| compound | symmetry | case | method | result |
|---|---|---|---|---|
| BaMn2Am2O7 | I4/mmm | - | r²SCAN+U | plasma frequency 2.28 eV; root-mean-square Fermi velocity 3.47 ×10⁵ m/s; product of electrical resistivity ρ and carrier mean free path λ 43.8 ×10⁻¹⁶ Ω m²; lowest Drude plasma frequency 0.07 eV; maximum Drude plasma frequency 2.79 eV; ρλ product along the best axis 29.2 ×10⁻¹⁶ Ω m² |
| orthorhombic La₂SnSe | #63 | tin-119 Mössbauer spectra | r²SCAN+rVV10 | Sn Mössbauer isomer shift with respect to CaSnO₃ or SnO₂ 1.97 mm/s; ΔEQ(Sn) 1.42 mm/s; Vzz(Sn) -16.8 ×10²¹ V/m²; electric field gradient asymmetry η at the tin nucleus 0.34 |
| tetragonal La₂Pt₆GeB | #107 | - | r2SCAN meta-GGA | reflectance at a wavelength of 450 nm 51 %; reflectance at a wavelength of 550 nm 53 %; reflectance at a wavelength of 633 nm 60 %; reflectance at a wavelength of 650 nm 62 % |
| TbNiSb2 | P4/nmm | - | r2SCAN meta-GGA | Vzz(Ni) 1.08 ×10²¹ V/m²; electric field gradient asymmetry η at the nickel nucleus 0.00; magnitude of e²qQ/h at the Ni site 4.25 MHz; position of the highest-frequency peak in the nickel NQR spectrum 2.12 MHz |
| triclinic C₁₀H₁₀ClCrNO₃ | #2 | - | r²SCAN+rVV10 | calculated density 1.69 g/cm3 |
| rhombohedral Rb₂SrBe₂H₈ | #166 | - | r²SCAN+rVV10 | electron effective mass mn* (density of states) 1.9 m0; conduction-band effective DOS at 300 K 6.5e+19 cm^-3; energy of the next conduction band above the lowest one 0.00 eV; effective mass of holes 3.1 m0; valence band DOS mass 3.2 m0; effective density of states in the valence band at 300 K 1.4e+20 cm^-3 |
| CaBi2O4 | R-3m | - | r²SCAN+rVV10 shifted to the HSE06 gap | ordinary refractive index at 589 nm 2.28; index of refraction along c at a wavelength of 589 nm 2.16 |
| hexagonal ScCuGa | #187 | - | r2SCAN meta-GGA | average Bader charge of Sc 1.56 e; average Bader charge of Cu -0.80 e; average Bader charge of Ga -0.77 e |
| Cs2TlPb2F7 | C2/m | - | r2SCAN meta-GGA | ΔE(VB1–VB2) 0.32 eV |
| Ag2ZnSn | P4/mmm | - | r2SCAN meta-GGA | Fermi-level density of states 0.32 per eV per atom |
| orthorhombic BaPd₂Zn₅ | #71 | - | r2SCAN meta-GGA | cell volume per atom 19.4 Å^3/atom |
| triclinic CuZn₃InS₅ | #1 | - | r2SCAN meta-GGA | effective electron mass at 2° to the a* axis 0.18 m0; electron effective mass perpendicular to that direction 0.21 m0 |
| triclinic TlCu₂TcCl₈ | #2 | - | r²SCAN+rVV10 | energy offset ΔE to the next same-spin valence band 0.22 eV |
| monoclinic RbInSe₂ (rubidium indium diselenide) | #15 | - | r²SCAN+rVV10 | In–Se nearest-neighbor distance 2.58 Å; Rb–Se nearest-neighbor distance 3.40 Å |
| NH4BC4N4 | I41/a | - | r²SCAN+rVV10 | Vzz(C) -4.90 ×10²¹ V/m²; electric field gradient asymmetry η at the carbon nucleus 0.04; Vzz(H) 2.91 ×10²¹ V/m²; electric field gradient asymmetry η at the hydrogen nucleus 0.00; magnitude of e²qQ/h at the H site 0.201 MHz; position of the highest-frequency peak in the hydrogen NQR spectrum 0.151 MHz |
| tetragonal VNiSb | #129 | - | r2SCAN meta-GGA | enthalpy of formation -0.25 eV atom⁻¹ |